At the PBEsol level, the (20-1) surface of Ta₄SnPb₂O₁₃ (Cm) shows a γ_surf of 0.9 J m-2. According to phonons at Γ and the response to a field (r2SCAN), InKSb₄ (Pnma) (temperature: 600, bands: hse06, carriers: electrons, doping: 19) has an εs (AMSET input) of 13.4 and an effective polar optical phonon energy of 13 meV. At the HSE06 level, CeBaAs₂ (Fd-3m) shows a computed E_gap of 0.9 eV. According to r2SCAN, Cs4NbInP4 (P21212) has a volume of 35 Å^3/atom.